Calculated properties

| compound | space group | case | functional | remark | surface energy σ [J/m^2] |
|---|---|---|---|---|---|
| monoclinic Ag$_{3}$In$_{2}$BiO$_{6}$(010) surface | No. 12 | 5.1 Å thin film | MACE-MPA-0+D3(BJ) (machine-learned potential) | - | 1.00 |
| tetragonal CrSi$_{2}$(110) surface | No. 139 | 6.5 Å thin film | PW91 | doubtful: it includes the strain energy of another functional's geometry | 2.07 |
| GaPO4 | C2221 | (110) surface, 4.8 Å film | MACE-MPA-0 (machine-learned potential) | - | 0.50 |
| HfPdSi | Pnma | (001) surface, 11.3 Å film | DFT (PBEsol) | - | 2.64 |